Calculated properties

We ran PBEsol on the (110) face of Mg2CuAl (P4mm) (4.2-Å-thick slab) and found that its E_surf is 0.97 J/m².

We ran LDA on a neutral As vacancy (site 4 of 4) in As8Te3 (C2/m) (33-atom cell) (remark: doubtful: the average over energy may be far from the value at the Fermi level itself, and can even change the other way) and found that its density of states within about 0.4 eV of the Fermi energy is 0.291 states/eV per atom.